Simulation summary

formula & symmetry & case & functional & remark & result \\
\hline
Fm-3m Au(110) on Fm-3m PbF2(111), fit 2 & - & - & r2SCAN+rVV10 & - & shortest interfacial contact distance 2.51 Å; interface dipole 0.355 eV \\
NaCl(100)/CsGeI$_{3}$(11$\bar{2}$0) interface & - & - & r2SCAN+rVV10 & - & work of separation W$_{sep}$ 0.100 J m⁻²; shortest interfacial contact distance 3.42 Å; interface dipole 0.0335 eV \\
TaS$_{2}$(0001)/HfSi$_{2}$(001) interface & - & - & r2SCAN+rVV10 & - & work of separation W$_{sep}$ 1.18 J m⁻²; shortest interfacial contact distance 2.31 Å; work function of TaS$_{2}$ minus that of HfSi$_{2}$ 1.64 eV \\
AlN(0001)A/CaMg$_{2}$N$_{2}$(0001) interface & - & - & r2SCAN+rVV10 & - & work of separation W$_{sep}$ 2.31 J m⁻²; shortest interfacial contact distance 1.95 Å; interface dipole 0.267 eV \\
Ta$_{2}$GaC(0001)/SrO(100) interface & - & - & r2SCAN+rVV10 & this method failed a lab check: work of separation & work of separation W$_{sep}$ 1.09 J m⁻² \\
KPrS₂(0001) with an Ag₂BaSnSe₄(010) overlayer & - & - & r2SCAN+rVV10 & - & work of separation W$_{sep}$ 0.231 J m⁻²; shortest interfacial contact distance 3.31 Å; interface dipole 1.68 eV \\
PtTeS on WS2 & - & - & r2SCAN+rVV10 with HSE06 band edges & - & barrier height for electrons going from WS$_{2}$ to PtTeS -1.41 eV \\
P4/nmm LaOBr(001) on Immm Sr2PdO3(001) & - & - & r2SCAN+rVV10 with HSE06 band edges & - & barrier height for holes going from LaOBr to Sr$_{2}$PdO$_{3}$ -3.54 eV; barrier height for electrons going from Sr$_{2}$PdO$_{3}$ to LaOBr -0.543 eV \\
CaO(100) on top of Te(10$\bar{1}$0) & - & - & r2SCAN+rVV10 with HSE06 band edges & - & barrier height for holes going from CaO to Te -1.19 eV; barrier height for electrons going from Te to CaO 3.71 eV \\
Ir3ZnGa2 & P4/mmm & partner: Cu(111), face: (0 0 1) & r2SCAN+rVV10 & - & DFT (r2SCAN+rVV10) work of adhesion to the copper (111) surface 4.36 J m⁻²; W$_{ad}$/W$_{coh}$ with Cu(111) (r²SCAN+rVV10) 1.17 \\
monolayer WS$_{2}$ stacked on monolayer WSeS & - & - & r2SCAN+rVV10 with HSE06 band edges & - & barrier height for electrons going from WSeS to WS$_{2}$ 0.195 eV \\
rhombohedral Ba$_{3}$ThN$_{2}$Br & R3m & - & r2SCAN+rVV10 & - & shear modulus 11 GPa; Young's modulus E 32 GPa \\
BiOI(001)/Te$_{2}$SO$_{7}$(010) interface & - & - & r2SCAN+rVV10 & - & work of separation W$_{sep}$ 0.118 J m⁻²; shortest interfacial contact distance 3.23 Å; interface dipole 0.0869 eV \\
Tl in Cu at 600 K & - & - & DFT (r2SCAN) & - & GB segregation free energy -0.718 eV; minimum segregation energy -1.13 eV; change in crystal volume due to one solute atom 12.2 Å³ \\
LiF(100)/NdOCl(001) interface & - & - & r2SCAN+rVV10 & - & work of separation W$_{sep}$ 0.192 J m⁻²; shortest interfacial contact distance 3.19 Å; interface dipole -0.249 eV \\
monoclinic Zn$_{8}$TeSe$_{2}$S$_{5}$ & C2 & - & DFT (r2SCAN) & - & cell volume per atom 21.3 Å^3/atom \\
TaO$_{2}$(101)/tetragonal MoO$_{2}$(101) interface, lattice match 2 & - & - & r2SCAN+rVV10 & - & work of separation W$_{sep}$ 3.95 J m⁻²; shortest interfacial contact distance 1.97 Å \\
c-BN(110) covered by RuAl(110) & - & - & r2SCAN+rVV10 with HSE06 band edges & this method failed a lab check: a barrier's change between two metals on one substrate & electron injection barrier 3.32 eV; hole injection barrier 2.48 eV \\
ilmenite-type CaSnO$_{3}$(0001)/TiO$_{2}$(101) (P4$_{2}$/mnm) interface & - & - & r2SCAN+rVV10 & - & work of separation W$_{sep}$ 0.683 J m⁻²; shortest interfacial contact distance 2.46 Å; interface dipole -1.05 eV \\
InAs(110) on top of PbS(100), lattice match 2 & - & - & r2SCAN+rVV10 with HSE06 band edges & - & barrier height for holes going from InAs to PbS 0.160 eV; barrier height for electrons going from PbS to InAs 0.00697 eV \\
Au(111)/tetragonal ZrO$_{2}$(001) interface & - & - & r2SCAN+rVV10 & this method failed a lab check: work of separation & work of separation W$_{sep}$ 0.637 J m⁻² \\
ScN(100) on top of LaP(100) & - & - & r2SCAN+rVV10 with HSE06 band edges & - & barrier height for holes going from ScN to LaP -0.487 eV; barrier height for electrons going from LaP to ScN 0.362 eV \\
cubic MgZr$_{3}$N & Pm$\bar{3}$m & - & DFT (r2SCAN) & - & −ΔE for reaction with Mg(s) 0.00 eV per Mg atom; mass of Mg taken up in step 1 relative to initial sample mass 0.0 % \\
In$_{x}$Ga$_{1-x}$N (x = 0.125)/GaN heterostructure, (0001) orientation, at the in-plane lattice constant of In$_{0.375}$Al$_{0.625}$N & - & - & HSE06 + SOC & - & barrier height for electrons going from In$_{0.125}$Ga$_{0.875}$N to GaN 0.260 eV; computed E$_{g}$(In$_{0.125}$Ga$_{0.875}$N) 2.60 eV; computed E$_{g}$(GaN) 2.85 eV \\
Sr$_{2}$Sn(100) on top of CuInS$_{2}$(103) & - & - & r2SCAN+rVV10 with HSE06 band edges & - & barrier height for holes going from Sr$_{2}$Sn to CuInS$_{2}$ 0.357 eV; barrier height for electrons going from CuInS$_{2}$ to Sr$_{2}$Sn -0.304 eV \\
cubic HfTi$_{2}$W & F$\bar{4}$3m & - & DFT (r2SCAN) & - & shear modulus 33 GPa; Young's modulus E 92 GPa \\
tetragonal MoO$_{2}$(001)/Y$_{2}$Ti$_{2}$O$_{7}$(100) interface & - & - & r2SCAN+rVV10 & this method failed a lab check: work of separation & work of separation W$_{sep}$ 1.59 J m⁻² \\
monolayer PtO$_{2}$ stacked on monolayer WSeS & - & - & r2SCAN+rVV10 with HSE06 band edges & this method failed a lab check: barrier for holes & barrier height for holes going from WSeS to PtO$_{2}$ 2.26 eV \\
1T'-MoTe$_{2}$(001)/SrS(100) interface & - & - & r2SCAN+rVV10 & - & shortest interfacial contact distance 3.57 Å; interface dipole 0.407 eV \\
In$_{0.25}$Ga$_{0.75}$As$_{0.3125}$Sb$_{0.6875}$/AlSb heterostructure, (001) orientation, at the in-plane lattice constant of InAs & - & - & HSE06 + SOC & - & barrier height for electrons going from In$_{0.25}$Ga$_{0.75}$As$_{0.3125}$Sb$_{0.6875}$ to AlSb 0.771 eV; barrier height for holes going from In$_{0.25}$Ga$_{0.75}$As$_{0.3125}$Sb$_{0.6875}$ to AlSb 0.312 eV; computed E$_{g}$(In$_{0.25}$Ga$_{0.75}$As$_{0.3125}$Sb$_{0.6875}$) 0.336 eV; computed E$_{g}$(AlSb) 1.42 eV \\
monoclinic TlInO$_{2}$(OH)$_{2}$ & Pm & - & hybrid DFT (HSE06) & or more & minimum vertical separation between the two lowest conduction bands near the CBM (HSE06) 3 eV; HSE06 minimum same-k energy spacing from the lowest conduction band to the next near the conduction band minimum (up to 5 eV) 5.00 eV \\
rhombohedral In$_{3}$Hf$_{4}$O$_{12}$ & R3 & - & DFT (r2SCAN) & - & lattice mismatch strain with SrTiO$_{3}$(111) for the best simple match that retains symmetry 0.3 % \\